Calculated properties

crystal  space group  functional  result
LiSrMnCl6  C2  r2SCAN+U+rVV10  average net Bader charge per Li atom 0.91 e; average net Bader charge per Sr atom 1.65 e; average net Bader charge per Mn atom 1.63 e; average net Bader charge per Cl atom -0.70 e
C₁₀H₁₅CuN₃O₄  P-1  r2SCAN+rVV10  C 2p electron count per atom (filled states) 2.6; barycentre of the filled part of the C 2p band referenced to the valence band edge E_v -5.39 eV; O 2p electron count per atom (filled states) 4.7; barycentre of the filled part of the O 2p band referenced to the valence band edge E_v -4.27 eV
Ta₂Mn₃Co  R-3m  r2SCAN meta-GGA  μ_0M 1.06 T; spin polarization of the density of states at the Fermi level 9 %
CsAuI₂  C2/m  HSE06 hybrid DFT  calculated direct gap E_g^dir 4.15 eV; calculated E_g^SOC 3.66 eV; calculated lowest direct energy gap with spin–orbit effects 3.95 eV
Sc2GaSn  P21/m  r2SCAN meta-GGA  real dielectric function ε_1(633 nm) 4.3; optical dielectric constant (imaginary part, 633 nm) 16
Bi₂FeGaO₆  Cm  r2SCAN meta-GGA  average spin moment m_s per Fe site including the moments it induces 4.86 μB
C₁₃H₂₂O  P-1  r2SCAN+rVV10  O-site V_zz -13.8 ×10²¹ V/m²; EFG asymmetry (O) 0.32; magnitude of the O quadrupole coupling constant 8.55 MHz; frequency of the uppermost O NQR line 2.52 MHz
K2AuTeO6  C2/m  HSE06 hybrid DFT  calculated electronic band gap 0.00 eV
BaAgAmSe₃  Cmcm  HSE06 hybrid DFT  calculated electronic band gap 0.72 eV
C₇H₇ClCoN₂O₄  C2/c  r2SCAN+rVV10  magnitude of the N quadrupole coupling constant 2.27 MHz; frequency of the uppermost N NQR line 1.72 MHz; Cl-site V_zz -5.57 ×10²¹ V/m²; EFG asymmetry (Cl) 0.66; magnitude of the Cl quadrupole coupling constant 11.0 MHz; frequency of the uppermost Cl NQR line 5.89 MHz
VCr₂Fe  F-43m  r2SCAN meta-GGA  reflectance at 450 nm 55 %; reflectance at 550 nm 56 %; reflectance at 633 nm 54 %; reflectance at 650 nm 55 %
MgMnHfS₄  Imma  r2SCAN meta-GGA  magnitude of the Mn quadrupole coupling constant 25.0 MHz; frequency of the uppermost Mn NQR line 7.48 MHz; Hf-site V_zz -10.1 ×10²¹ V/m²; EFG asymmetry (Hf) 0.09; magnitude of the Hf quadrupole coupling constant 826 MHz; frequency of the uppermost Hf NQR line 177 MHz
Ag₂ScCl₅  Cmcm  r2SCAN+rVV10  volume per atom 26.3 Å³/atom
CrTaO4  I41md  r2SCAN+U shifted to the HSE06 gap  direct optical absorption onset E_onset at 1 μm⁻¹ 4.37 eV; calculated absorption edge offset above E_g 0.34 eV; direct optical absorption onset E_onset at 10 μm⁻¹ 4.63 eV; 589 nm absorption coefficient due to k-conserving transitions 0.00 per μm; limiting efficiency of a 0.5-micrometre-thick solar cell based on the direct absorption spectrum 0.0 %
CsK₂Cu₃As₂  R-3m  r2SCAN+rVV10  elastic shear modulus 15.8 GPa; elastic modulus 40.2 GPa; transverse contraction ratio 0.27; mass density 4.53 g/cc; incompressibility K 28.9 GPa; universal anisotropy index A^U 1.0
Mg₂RhAu₃  Pm  r2SCAN meta-GGA  Rh 4d electron count per atom (filled states) 8.8; occupied Rh 4d band centre relative to E_F -1.58 eV; Au 5d electron count per atom (filled states) 9.8; occupied Au 5d band centre relative to E_F -4.76 eV
Sr₂CuAg₃Sn₄  P-4m2  r2SCAN meta-GGA  CIELAB lightness 70; a* value 15; CIELAB yellow-blue coordinate b* -2; C*_ab 16
Rb₃PaU₂As₆  C2/m  HSE06 hybrid DFT  calculated direct gap E_g^dir 1.42 eV
HgCdTe2  R3m  GW (G₀W₀@HSE06)  calculated direct gap E_g^dir 0.79 eV; Z_VBM 0.76; Z(CBM) 0.78
ScTiS₃  C2/m  r2SCAN meta-GGA  volume per atom 19.6 Å³/atom
ZrTeS₄  C2/m  r2SCAN+SOC  r2SCAN band gap with spin-orbit coupling 0.99 eV
SrPtGa  P63/mmc  r2SCAN meta-GGA  ρλ product along the least favorable axis 20.3 ×10⁻¹⁶ Ω m²
Li₃CuAt₄  I-42m  r2SCAN+rVV10  nearest-neighbour Cu–At distance 2.70 angstrom; nearest-neighbour Li–At distance 2.83 angstrom
Ba₂ZnSbAs  P2₁/m  r2SCAN+rVV10  electron effective mass m* 0.44 m₀
Cr₂Am(P₂O₇)₂  P-1  HSE06 hybrid DFT  calculated electronic band gap 1.81 eV
Nb₁₂PtSn₃  Pmmm  r2SCAN meta-GGA  average net Bader charge per Nb atom 0.41 e; average net Bader charge per Pt atom -2.01 e; average net Bader charge per Sn atom -0.99 e
Na₂NpSnO₆  P2₁/c  r2SCAN+U  Np 6d electron count per atom (filled states) 1.7; barycentre of the filled part of the Np 6d band referenced to the valence band edge E_v -3.08 eV; Np 5f electron count per atom (filled states) 3.5; barycentre of the filled part of the Np 5f band referenced to the valence band edge E_v -1.38 eV; Sn 5s electron count per atom (filled states) 0.7; barycentre of the filled part of the Sn 5s band referenced to the valence band edge E_v -6.46 eV
ε-Ag₃Sn  Pmmn  r2SCAN meta-GGA  elastic tensor component C44 21.2 GPa; elastic tensor component C55 28.8 GPa; elastic tensor component C66 31.2 GPa
Ni₂CoSb  P4/mmm  r2SCAN meta-GGA  bulk modulus K 179 GPa
MoO₂(TeO₃)  Cc  HSE06 hybrid DFT  calculated electronic band gap 3.23 eV
Ca₂Ir₂Sn₃  C2/m  r2SCAN meta-GGA  Drude plasma frequency 3.87 eV; RMS Fermi velocity 6.03 ×10⁵ m/s; ρ_0λ product 21.1 ×10⁻¹⁶ Ω m²; minimum unscreened plasma frequency 3.32 eV; Drude plasma energy (maximum over directions) 4.30 eV; figure of merit ρλ along the optimal transport axis 18.3 ×10⁻¹⁶ Ω m²
BaAgZn  P-6m2  r2SCAN meta-GGA  Ba 5p electron count per atom (filled states) 6.0; occupied Ba 5p band centre relative to E_F -14.09 eV; Ag 4d electron count per atom (filled states) 9.9; occupied Ag 4d band centre relative to E_F -5.05 eV; Zn 3d electron count per atom (filled states) 10; occupied Zn 3d band centre relative to E_F -7.49 eV